GaN, substitutional Pb on the Ga site, charge -1 by r2SCAN -> diagonal element of the isotropic on-site force-constant matrix of Pb 14.3 eV/Å²